Calculated properties

| Compound | Case | Theory | Remark | Result |
|---|---|---|---|---|
| O_i point defect near the interface of a-HfO2 on a-In2O3 | 1.0 Å into the amorphous In2O3 from interface 1, bonded to 1 Hf + 2 In at charge +2, bonded to 2 Hf + 2 In at charge -2, Fermi level at the VBM of amorphous In2O3, against O2 molecules | DFT-HSE06 | one site in one model; the defect moves or rebonds away from this site; not converged with the cell's size; its depth differs with its charge; not checked against measurements | defect formation energy E_f for q = -1 2.99 eV; defect formation energy E_f for q = -2 4.25 eV |
| Cu(CH3C(O)CHC(CH2)O)(acac) adsorbed on Al/Cu-terminated θ-CuAl2(101) | acac: acetylacetonate | rev-vdW-DF2 | some starts fell apart, so it may be short-lived | minimum bond length from adsorbed-species copper to surface aluminum 2.40 Å; shortest adsorbate-surface Cu-Cu bond length 2.51 Å; minimum bond length from adsorbed-species carbon to surface copper 2.17 Å; minimum bond length from adsorbed-species oxygen to surface aluminum 1.84 Å; r_max(C–C), adsorbate-internal bonds 1.50 Å; longest intra-adsorbate C-O bond length 1.32 Å |
| a free-standing (001) film of 6 cation layers cut from monoclinic (P21/c) HfO2 | 2×1 cell, bare, doped with 1 Nb for Hf and 1 N for O per 53 Å² cell, dopants in the second cation layer | LDA on r2SCAN+rVV10 geometries | the same calculation in r2SCAN+rVV10 missed its lab check | E_seg relative to the middle of the film (negative means favorable) -0.077 eV per Nb |
| diffusion of the interstitial F along the (114)[1-10] symmetric tilt grain boundary in C11b MoSi2 | - | DFT-r2SCAN | not checked against measurements; some host atoms leave their sites in the lowest form | defect formation energy at the boundary minus that of the same defect in bulk MoSi2 -3.27 eV |
| amorphous ternary oxide containing indium and zinc in a mole ratio of 2 to 1 | O atom (neighbours Zn at 2.01 Å (which has 5 O), In at 2.10 Å (6 O), In at 2.18 Å (6 O), In at 2.23 Å (6 O)), defect-free, quenched sample 4, 1 eV broadening, energy scale calibrated to ZnO's measured peak | r2SCAN with a full core hole | not checked against measurements; a learned potential made the glass | oxygen K-edge photoabsorption cross section at peak 1 of 2 0.82 Mb; σ_peak (O K-edge, 2nd of 2 peaks) 1.00 Mb |
| amorphous In-Ga oxide (In:Ga = 1:2) | O atom (neighbours In at 2.12 Å (which has 5 O), In at 2.12 Å (6 O), Ga at 2.13 Å (5 O), In at 2.20 Å (6 O)), defect-free, quenched sample 5, 1 eV broadening, energy scale calibrated to ZnO's measured peak | r2SCAN with a full core hole | not checked against measurements; a learned potential made the glass | oxygen K-edge photoabsorption cross section at peak 1 of 4 0.89 Mb; σ_peak (O K-edge, 2nd of 4 peaks) 0.71 Mb; σ_abs at the 3rd of 4 O K-edge peaks 0.72 Mb; oxygen K-edge X-ray absorption cross section at peak 4 of 4 0.86 Mb |
| gallium monoarsenide (GaAs) | C dopant on an As site adjacent to an As vacancy, net spin 1 μB at charge +1 and 0 μB at charge 0 | HISS | one charge is never the lowest (negative U); such values missed their lab check | energy released on relaxing charge state 0 from the equilibrium geometry of charge state +1 to its own 0.66 eV |
| Ga2O3 in the amorphous phase | Ga atom (bonded to 4 O; 3.60 Å from the defect) at interstitial H (charge -1; as H on metal; nearest metals Ga at 1.6 Å, Ga at 2.5 Å, Ga at 3.0 Å, Ga at 3.2 Å and Ga at 3.3 Å) | DFT-r2SCAN | such values missed their lab check; a learned potential made the glass; usually not the lowest form at this charge; includes a lasting rearrangement of the glass | ⁷¹Ga C_Q 9.1 MHz; electric field gradient asymmetry parameter 0.37 |